DFT results

crystal & theory & remark & Allen–Feldman κ at 600 K [W/(m·K)] \\
\hline
amorphous Hf58Al42 oxynitride with 7% N & r²SCAN+rVV10 & a learned potential made the glass; this method failed its lab check; its conductivities tend to be low & 1.04 \\